Calculated properties

We ran DD-r2SCANH with spin-orbit coupling on SrMg(CO3)2 (R-3, No. 148) and found that its calculated band gap is 9.67 eV.